DFT results

We ran r2SCAN shifted to the HSE06 gap on KSiF5 (space group #44) and found that its n∞ is 1.31, its electronic dielectric constant is 1.71, its n(589 nm) is 1.31, its optical birefringence (λ → ∞) is 0.002, its double refraction for 589 nm light is 0.002 and its Abbe number Vd is 130. When Ca3MgSn12 (space group P4/mmm) is calculated with r²SCAN, the real part ε1 of the complex permittivity for 633 nm light is -34 and the imaginary part of the dielectric function at 633 nm is 19. We ran r2SCAN+U on SnMnCs2O4 (space group #82) and found that its basal-plane hole effective mass is 8.1 m₀ and its c-axis hole effective mass is 3.9 m₀. When Ag8OF6 (space group #148) is calculated with r²SCAN, the bulk modulus B0 is 78 GPa. When CuS2O8 (space group #12) is calculated with HSE, the theoretical direct band gap is 0.70 eV. When Sc6Si2SbSe3 (space group #12) is calculated with r²SCAN, the spectral extent of optical hyperbolicity is 0.00 eV and the ⟨ε2^inter⟩ (800–2500 nm) is 9.6. We ran r²SCAN on AuPtRb2O4 (space group #38) and found that its nearest-neighbour Au–O distance is 1.99 angstrom, its nearest-neighbour Pt–O distance is 1.99 angstrom and its nearest-neighbour Rb–O distance is 2.82 angstrom. We ran r²SCAN on AlRh4Sc3 (space group #166) and found that its number of electrons in occupied 3d states per Sc atom is 1.8, its occupied Sc 3d band center relative to the Fermi level is -2.87 eV, its number of electrons in occupied 4d states per Rh atom is 8.4, its occupied Rh 4d band center relative to the Fermi level is -3.01 eV, its number of electrons in occupied 3p states per Al atom is 2.2 and its occupied Al 3p band center relative to the Fermi level is -3.59 eV. We ran r2SCAN+rVV10 on C8H6N2O5W (space group #2) and found that its theoretical band gap is 2.9 eV. When SnPd5Y (space group #123) is calculated with r²SCAN, the mean atoms-in-molecules (AIM) basin volume for Y is 13.2 Å^3, the mean atoms-in-molecules (AIM) basin volume for Pd is 19.1 Å^3 and the mean atoms-in-molecules (AIM) basin volume for Sn is 17.0 Å^3. We ran r²SCAN on Li2SeO4 (space group R-3) and found that its mean atoms-in-molecules (AIM) basin volume for Li is 3.1 Å^3, its mean atoms-in-molecules (AIM) basin volume for Se is 8.1 Å^3 and its mean atoms-in-molecules (AIM) basin volume for O is 17.5 Å^3. When half-Heusler RhUSb is calculated with r²SCAN, the Drude plasma frequency is 0.53 eV, the rms Fermi velocity ⟨v_F²⟩^(1/2) is 1.25 ×10⁵ m/s and the bulk resistivity × electron mean free path is 339 ×10⁻¹⁶ Ω m².